With RPBE, we obtain for S diffusion along the Σ3(112)[1-10] symmetric tilt GB in fcc Ir (remark: the same calculation in r2SCAN missed its lab check) an energy barrier for migration along [1-10] of the pair formed by S on an Ir site and an Ir vacancy of 1.60 eV, an energy barrier for migration along [11-1] of the pair formed by S on an Ir site and an Ir vacancy of 1.53 eV, a S interstitial(cy) migration barrier along [1-10] of 0.48 eV and a S interstitial(cy) migration barrier along [11-1] of 2.82 eV.